DFT results

r2SCAN meta-GGA gives VTiWSi6 in #3 a bulk resistivity at room temperature of 39 μΩ-cm.
DFT (PBEsol) predicts that Cd2MgHg2ZnS6 in #8 (-2% biaxial strain in the (001) plane) (remark: without LO-TO splitting) has a top zone-centre optical mode of 367 1/cm.
Measurements on unstrained CdS (hexagonal (greenockite)) find a band gap of 2.42 eV (direct). TM predicts that rock-salt cadmium(II) sulfide in #225 (+3% biaxial strain in the (111) plane, other dimensions held) has a calculated energy band gap of 0.5 eV.
r2SCAN meta-GGA gives PbHg3S2Te2 in #160 a formation enthalpy of -0.2 eV/atom.